lutetium cobalt gallium oxide (LuCoGaO$_{4}$) [Cm], under 12 GPa
functional: r²SCAN
largest spin moment on one atom: 2.470 μB